AgInTe2O8 in C2/m | SevenNet-0 (machine-learned potential) (remark: without LO-TO splitting) | highest phonon wavenumber at q = 0 (without LO–TO splitting) 772 cm^-1
orthorhombic ordered ZrTaSi0.5Ge0.5 in Cmcm, orthorhombic | HSE12s | volume 18.3 A^3/atom
corundum-type Ga2O3, uniaxial [1-100] strain of +4.5% | mBEEF | ΔE vs. the undeformed cell 15.65 meV per atom | stress along the uniaxial loading direction (positive for tension) 11.54 GPa
orthorhombic Pt-Au compound PtAu5 in Cmmm, orthorhombic | SevenNet-l3i5 (machine-learned potential) (remark: without LO-TO splitting) | highest phonon wavenumber at q = 0 (without LO–TO splitting) 123 cm^-1